Calculated properties

In substituting for Cd (site 1 of 4) in Cd4Hg4S5Te3 (Pm) (1 in 8) was studied in HSE06 hybrid DFT, where its calculated E_gap (HOMO-LUMO) equals 0.000 eV.
Within RS-DDH, vanadium on the Ti site in Li2Ag2TiS4 (I-42m) (1 out of 4) is found to have a calculated largest gap near EF of 2.259 eV, a calculated E_gap (HOMO-LUMO) of 2.259 eV, a net spin magnetic moment per cell of 1 μB and a maximum local spin moment of 0.976 μB.
Neutral V(F) (next to 1 Bi, 8 F, 2 Hg and 1 Na) in NaHgBiF6 (P3) (periodic cell with 27 atoms) was studied in DFT (PBEsol), where its calculated largest gap near EF equals 2.229 eV and its calculated E_gap (HOMO-LUMO) equals 0.116 eV.
Within DFT (PBEsol), NbIr2Rh (P4/mmm) is found to have a formation energy per atom of -0.60 eV/atom.
Within PET-MAD-S 1.6 (machine-learned potential), Ta5W4Pd (P4/mmm) is found to have a GH of 62.77 GPa, a Hill Young's modulus EH of 169.4 GPa, a stiffness matrix element C11 of 263.4 GPa, a stiffness matrix element C12 of 163.5 GPa, a stiffness matrix element C13 of 151.2 GPa and a stiffness matrix element C33 of 236.8 GPa.
Within DFT (PBEsol), Ni2InSn3 (P42/mcm) is found to have a calculated band gap of 0.00 eV.
BaCuSnSb (Cmcm) was studied in DFT (PBEsol), where its formation energy per atom equals -0.55 eV/atom.
the (010) ScBi3S6 surface (P21/m) (film thickness 7.7 Å) was studied in DFT (PBEsol), where its E_vac − E_CBM equals 4.29 eV.
the (100) CsRh2As2 surface (I4/mmm) (film thickness 8.0 Å) was studied in vdW-DF, where its density of states N(E) averaged over approximately EF ± 0.2 eV equals 0.749 states/eV per atom.
The (10-10) surface of ZrTiN2 (P-3m1) (6.3 Å film) was studied in HSE06 hybrid DFT (remark: doubtful: it includes the strain energy of another functional's geometry), where its surface formation energy equals 2.59 J/m2.
Within DFT (PBEsol), BaAgF5 (P-1) (remark: doubtful) is found to have an average electron effective mass of 3.36 m_e.
Within PET-OMAD-S (machine-learned potential), P(Se) in BaAg2SnS2Se2 (C2) (1 out of 8) is found to have a substitution energy E_sub of 1.32 eV.